r²SCAN run on Sr2Pt3InGe4 (space group P-4m2), neutral Pt vacancy (5-fold site), 30-atom cell finished: density of states within about 0.4 eV of the Fermi level = 0.394 states/eV per atom
revTPSS run on Ir4NbSn7 (space group Fd-3m), long dopant–dopant distance (remark: doubtful) finished: density of states within about 0.4 eV of the Fermi level = 0.426 states/eV per atom
r²SCAN-L run on Pt7Cu5 (space group P4mm), point defect Ni_Pt (site 4 of 7), Ni doping level: 7.14% finished: density of states within about 0.4 eV of the Fermi level = 0.980 states/eV per atom, spin polarisation near the Fermi level = -9.86 %, net spin moment of the cell = 2.202 μB, largest spin moment on one atom = 0.784 μB
PBEsol run on MnNiCu2 (space group P4/mmm) finished: density of states within about 0.4 eV of the Fermi level = 0.527 states/eV per atom, spin polarisation near the Fermi level = -42.17 %, largest spin moment on one atom = 3.583 μB
OFR2 run on Ta2W3 (space group P4/mmm), point defect Ti_W (site 3 of 4), site fraction 1/24 finished: density of states within about 0.4 eV of the Fermi level = 0.676 states/eV per atom
optPBE-vdW run on Ca2Zn3GaGe4 (space group P-4m2), neutral Zn-on-Ge antisite (site 3 of 3), 30-atom cell finished: density of states within about 0.4 eV of the Fermi level = 0.284 states/eV per atom
PBEsol run on Ag3BiSe4 (space group I-42m), point defect Mg_Ag (site 1 of 2), site fraction 1/12 finished: density of states within about 0.4 eV of the Fermi level = 0.546 states/eV per atom
HSE12s run on Cu4In5Sn3 (space group I-42m) finished: density of states within about 0.4 eV of the Fermi level = 0.304 states/eV per atom
GFN1-xTB (tight binding) run on 1T-niobium disulfide (remark: doubtful: it relaxed to a cell whose proportions differ from the given one's by over 8%) finished: density of states within about 0.4 eV of the Fermi level = 0.945 states/eV per atom
HSE06 run on Y8Ru (space group P-62m) finished: density of states within about 0.4 eV of the Fermi level = 0.961 states/eV per atom
r²SCAN run on Ba3SrPt2O9 (space group P-3m1), point defect Cs_Ba (9-fold site), site fraction 1/6 finished: density of states within about 0.4 eV of the Fermi level = 0.682 states/eV per atom
BEEF-vdW run on Ti4Ru5Si (space group P4/mmm), neutral point defect Si_Ru (site 3 of 3), calculated in a cell of 40 atoms finished: density of states within about 0.4 eV of the Fermi level = 0.412 states/eV per atom
HSE06 run on triclinic CuWO4 (space group P-1), Ti substituting for Cu, 1 in 4 (remark: not the ground state) finished: density of states within about 0.4 eV of the Fermi level = 0.011 states/eV per atom, net spin moment of the cell = 1 μB, largest spin moment on one atom = 0.791 μB
HSE06 run on Au5Ag5Sn2 (space group C2/m) finished: density of states within about 0.4 eV of the Fermi level = 0.237 states/eV per atom
r²SCAN run on Pd2AuIn (space group P4/mmm), point defect Zn_Au, site fraction 1/8 finished: density of states within about 0.4 eV of the Fermi level = 0.230 states/eV per atom
r²SCAN-L run on Sc3CuZn2CdSi2 (space group Amm2) finished: density of states within about 0.4 eV of the Fermi level = 0.335 states/eV per atom
vdW-DF2 run on RuCo2NiAl4 (space group C2), Cu substituting for Ni, 1 in 4 finished: density of states within about 0.4 eV of the Fermi level = 0.396 states/eV per atom
HSE06 run on SrCa3Zn8 (space group P3m1), neutral H interstitial, 36-atom cell finished: density of states within about 0.4 eV of the Fermi level = 0.359 states/eV per atom
r²SCAN run on Sc5In2Al (space group I4/mmm), neutral point defect V_Sc (next to 2 Al, 4 In and 6 Sc), calculated in a cell of 32 atoms finished: density of states within about 0.4 eV of the Fermi level = 1.051 states/eV per atom
PBEsol run on Ag3Cu2Al2 (space group R3m), point defect Ni_Cu (next to 6 Ag and 6 Cu), site fraction 1/8 finished: density of states within about 0.4 eV of the Fermi level = 0.333 states/eV per atom
TM run on NiAs-type titanium monoselenide, point defect Nb_Ti, site fraction 1/18 finished: density of states within about 0.4 eV of the Fermi level = 0.662 states/eV per atom
optB88-vdW run on ScAgGa (space group P-6m2), Pd substituting for Ag, 16.7% Pd finished: density of states within about 0.4 eV of the Fermi level = 0.647 states/eV per atom
HSE06 run on La2Pd3InSn4 (space group P-4m2), neutral point defect V_Sn (site 2 of 3), calculated in a cell of 30 atoms finished: density of states within about 0.4 eV of the Fermi level = 0.368 states/eV per atom
rev-vdW-DF2 run on LaY3Te4 (space group Cmmm), neutral point defect V_Y (site 1 of 2), calculated in a cell of 48 atoms finished: density of states within about 0.4 eV of the Fermi level = 0.574 states/eV per atom
r²SCAN+SOC run on TaW2SnS8 (space group P3m1), neutral point defect Ta_W (site 2 of 2), calculated in a cell of 36 atoms finished: density of states within about 0.4 eV of the Fermi level = 0.272 states/eV per atom
HSE06 run on CeSi2 (space group I41/amd), Al substituting for Si, 1 in 20 finished: density of states within about 0.4 eV of the Fermi level = 0.992 states/eV per atom
r²SCAN+rVV10 run on Ni4Ga3Ge (space group R3), neutral point defect Ga_Ni (next to 6 Ga, 1 Ge and 6 Ni), calculated in a cell of 32 atoms finished: density of states within about 0.4 eV of the Fermi level = 0.316 states/eV per atom
r²SCAN run on SrGeS3 (space group Pm-3m) finished: density of states within about 0.4 eV of the Fermi level = 0.462 states/eV per atom, shear modulus (Hill average) = 34.81 GPa, Young's modulus (Hill average) = 89.11 GPa, elastic constant C11 = 124.8 GPa, elastic constant C12 = 38.91 GPa, elastic constant C44 = 30.24 GPa
HSE06 run on Sc4BiS2 (space group P21/m), As substituting for Bi, 1 in 4 finished: density of states within about 0.4 eV of the Fermi level = 0.401 states/eV per atom
rVV10 run on Nb2WSe2Te4 (space group P3m1), neutral Se vacancy (site 2 of 2), 36-atom cell finished: density of states within about 0.4 eV of the Fermi level = 0.751 states/eV per atom
SG4 run on Sn3Ge3Si8 (space group P1), neutral point defect Sn_i, calculated in a cell of 42 atoms finished: density of states within about 0.4 eV of the Fermi level = 0.145 states/eV per atom
HSEsol run on MgRuNiAl (space group F-43m) finished: density of states within about 0.4 eV of the Fermi level = 0.297 states/eV per atom